First-principles data

CoZrO3 [R-3] by HSE12s -> maximum local spin moment 2.752 μ_B
BaSrCaFeSe6 [P4_2/mmc, no. 131] by HISS -> maximum local spin moment 2.526 μ_B
GdAgSe2 [I4_1md, no. 109], at p = 1.5 GPa by PBEsol -> maximum local spin moment 6.734 μ_B
BaCr2O5 [Pmmn, no. 59], uniaxial strain ∥ [001]: +4.5% by AK13 -> maximum local spin moment 2.004 μ_B
KMn2Br7 [Cmmm, no. 65] by TM (remark: not the ground state) -> maximum local spin moment 3.765 μ_B
NiOF3 [C2/m, no. 12], uniaxial strain ∥ [010]: -2.4% by r2SCAN -> maximum local spin moment 2.044 μ_B
Mg2Mn2S3Te [R3m, no. 160] by HSE06 -> maximum local spin moment 4.516 μ_B
FeAs3O7 [C222_1, no. 20] by r2SCAN (remark: not the ground state; doubtful: it relaxed to a cell whose proportions differ from the given one's by over 8%) -> maximum local spin moment 4.070 μ_B
α-oxygen, relaxed from C2/c by DD-RSH-CAM -> maximum local spin moment 0.720 μ_B
MnIr2Sn [Fm-3m, no. 225], fixed MnIr2Ga cell by PBEsol -> maximum local spin moment 3.573 μ_B
SrCu3Ge4O12 [Im-3, no. 204], (001)-plane biaxial strain: +2% by HSEsol -> maximum local spin moment 0.737 μ_B
La3Co2O7 [I4/mmm, no. 139] by HSE06 (remark: doubtful) -> maximum local spin moment 0.579 μ_B
CuAu-I-type PtMn by PBEsol -> maximum local spin moment 3.443 μ_B, local orbital moment on the most magnetic species 0.040 μ_B [measured: ordered moment 4.3 μB (for Mn, neutron diffraction)]
Na3MnO4 [I-42m] by PBEsol -> maximum local spin moment 1.609 μ_B
U2O2Cl5 [Cmmm, no. 65] by r2SCAN -> maximum local spin moment 1.231 μ_B
Sr2CoB2O6 [C2/m, no. 12], (001)-plane biaxial strain: +3% by BEEF-vdW -> maximum local spin moment 2.600 μ_B
CdLa2MnO6 [R3, no. 146], ordered R3 structure with 71% unlike-atom pairs by HSE06 -> maximum local spin moment 2.791 μ_B, energy relative to the ordered R-3 structure 139.2 meV atom⁻¹
GdMgAsO [P4/nmm, no. 129] by HSE06 -> maximum local spin moment 6.851 μ_B
MnB2GeO6 [R-3, no. 148], in the ferromagnetic phase by HSE06 -> maximum local spin moment 4.516 μ_B
LiCa2RuO6 [I4/m, no. 87], uniaxial strain ∥ [110]: +0.8% by HSE06 (remark: doubtful: the cells may differ in a second way, such as a distortion that only some of them made, so their differences needn't come from the stated change) -> maximum local spin moment 0.562 μ_B, ΔE vs. the undeformed cell -19.45 meV atom⁻¹, longitudinal stress in uniaxial tension (+) or compression (−) -0.077 GPa
C14H10Br4FeS9 [P-1, no. 2] by LDA -> maximum local spin moment 3.538 μ_B
CdCrF6 [R-3, no. 148] by r²SCANh -> maximum local spin moment 1.742 μ_B
YUO4 [P4/mmm] by PBEsol+U+SOC -> maximum local spin moment 0.927 μ_B, max. abs. orbital moment on a single atom 1.387 μ_B
CaReF6 [R-3, no. 148], uniaxial strain ∥ [0001]: -1.6% by B1WC -> maximum local spin moment 2.597 μ_B, median optical transition energy 12.97 eV